Computed values

compound, symmetry, system, functional, remark, result
HfPdSi, Pnma, "substitutional tungsten impurity at the hafnium site, x_W = 12.5%", HSE06, -, calculated HOMO-LUMO gap 0.000 eV
AuSnBi2, Pmmn, "(100) surface, film thickness 7.8 Å", optB88-vdW, doubtful, electronic density of states near the Fermi level (within about 0.2 eV) 0.588 states/eV per atom
LuSeO3Cl, Pnma, "(010) surface, film thickness 10.2 Å", PBEsol, -, surface energy 0.4 J/m^2
ordered CuS0.5Te0.5, I-42d, "(110) surface, film thickness 7.7 Å", r²SCAN+D4, -, WF 5.4 eV
Ti3TaIn2, P-3m1, -, OFR2, doubtful: it includes the strain energy of another functional's geometry, ΔE_f -0.2 eV per atom
TiHfTaSe6, P3m1, "neutral vacant selenium site (site 4 of 6), 36-atom simulation cell, with respect to the elemental phases", HSE06+D3(BJ), doubtful: it includes the strain energy of another functional's geometry, defect formation energy 2.7 eV
Ti4InSiC2, P-6m2, "(11-20) surface, film thickness 7.7 Å", vdW-DF2, -, WF 3.9 eV
CoC4N2H8O4, C2/m, "2D sheet, 2 monolayers", r²SCAN+rVV10, -, maximum local spin moment 2.646 μ_B
MgZrPd2, Fm-3m, "(110) surface, film thickness 11.4 Å", PBEsol, -, calculated band gap 0.0 eV
Ti3In, Pm-3m, "neutral titanium antisite on the indium site, supercell of 32 atoms, under indium-rich conditions", HSE06, doubtful: it includes the strain energy of another functional's geometry, defect formation energy 0.8 eV
Au10ZnAgSb2, I4/mmm, -, r2SCAN, -, atomic volume 19 Å³ per atom
Rb2TeBr4I2, I4/m, -, GW (G0W0 from PBEsol), -, calculated band gap 3.1 eV
NpSe, Fm-3m, "(110) surface, 6.0 Å film", LDA, -, net magnetic moment μ 2.2 Bohr magnetons per atom
Sb2SeTe2, C2/m, "2D sheet, 2 monolayers", r²SCAN+D3(BJ), -, electron effective mass m* 0.12 mₑ
Mo4S5Se2Te, -, "neutral Se vacancy (site 2 of 2) in a sheet, 36-atom cell", PBEsol, doubtful, ionization potential (IP) 5.3 eV
RhAsP, P21/c, -, SCAN+rVV10, doubtful: it includes the strain energy of another functional's geometry, ΔE_f -0.7 eV per atom
Ta4IrCo, P4/mcc, "(101) surface, film thickness 3.9 Å", LDA, -, electronic density of states near the Fermi level (within about 0.2 eV) 1.196 states/eV per atom
YHf4Ru5, P4/mmm, "(101) surface, film thickness 12.7 Å", r²SCAN+SOC, -, electronic density of states near the Fermi level (within about 0.2 eV) 0.338 states/eV per atom
TiNbTa4Ni2Al16, Fmm2, -, r2SCAN, -, atomic volume 15 Å³ per atom
magnesium sulphate (MgSO4), I-4, "(100) surface, film thickness 5.2 Å", PBEsol, -, electron affinity χ 2.7 eV
MnRhAsO, P4/nmm, "neutral vacant rhodium site, 32-atom simulation cell, with respect to the elemental phases", r2SCAN, -, defect formation energy 2.3 eV
CoCuIn3, P3m1, "(11-20) surface, film thickness 4.4 Å", PBEsol, doubtful, electronic density of states near the Fermi level (within about 0.2 eV) 0.777 states/eV per atom
MgCu2-type YbNi2, -, "neutral vacant ytterbium site, supercell of 24 atoms, under nickel-rich conditions", MACE-MPA-0 (machine-learned potential), -, defect formation energy 0.7 eV
Zr2NbPt9, P4/mmm, "neutral niobium antisite on the platinum site (site 4 of 4), 24-atom simulation cell, with respect to the elemental phases", PBEsol, -, defect formation energy 0.3 eV